Computed values

We ran SCAN0 on As₂CsMg₃PZn in Pmm2 and found that its calculated minimum direct energy gap is 2.686 eV and its median of the energy distribution of optical transitions is 5.732 eV.
We ran PBEsol on the Mn-Fe-Pd-Ni compound Mn₂Fe₄PdNi₅ in Pmm2 and found that its net magnetic moment μ is 1.50 Bohr magnetons per atom.
When Cl₂HgPb₂Te₂ in C2/m is calculated with SevenNet-l3i5 (machine-learned potential) (remark: doubtful: it relaxed to a cell whose proportions differ from the given one's by over 8%), the volume is 37.7 Å³ per atom.
When NbVI₆ (niobium vanadium iodide) in P-31m is calculated with r²SCAN+SOC (remark: doubtful: the gap is so narrow that the bands may be crossed or inverted), the calculated E_gap is 0.07 eV.
We ran PBEsol on Ag₃CdIn₄La₄Mg₄ in P-43m and found that its ΔEf is -0.38 eV atom⁻¹.
When infinite-layer CuO₂Sr (at 4 GPa) is calculated with r2SCAN, the calculated E_gap is 0.00 eV. Measurements on CuO2Sr (phase not stated) at ambient pressure find an optical gap of 1.8 eV (charge-transfer gap).
When RuCoCu2Al2 in Fmm2 is calculated with r²SCAN+rVV10, the net magnetic moment μ is 0.47 Bohr magnetons per atom.
We ran r²SCAN-L on Sc₃S₄ (scandium sulfide) in Cmmm and found that its N(E) within ~0.2 eV of EF is 0.283 states/eV per atom.